DFT results

Calculations on PbAs₂O₆ (space group P3̄1m, #162) with HSE06 yield a calculated direct gap Eg,dir of 3.801 eV.